OH-terminated amorphous InGaZnO$_{4}$ (6.9 OH nm⁻²), surface Ga atom (bonded to 4 O, and to N of the adsorbate; 0.8 Å below the adsorbate-free surface's top heavy atom) beside intact adsorbed Hf(NMe2)4, surface concentration Γ = 0.86 nm⁻² | PBEsol ΔSCF on r2SCAN+rVV10 geometries (remark: its lab check passed, but had no case like this; one small patch, and a learned potential made the glass; the surface is metastable, as it has a lower form; its calibration, in a metal, may not carry over) | core-level Ga 2p3/2 binding energy (from the vacuum level of the adsorbate-free surface, calibrated to one measured line): 1121.53 eV
F/GaN(0001) at θ = 0.75 F per surface Ga, surface Ga atom (bonded to F and 3 N; 1.7 Å below the surface's top heavy atom; one of 3 alike) | PBEsol ΔSCF on r2SCAN+rVV10 geometries (remark: its lab check passed, but had no case like this; the slab has an unscreened polarization field; its calibration, in a metal, may not carry over) | core-level Ga 2p3/2 binding energy (from the vacuum level, calibrated to one measured line): 1123.84 eV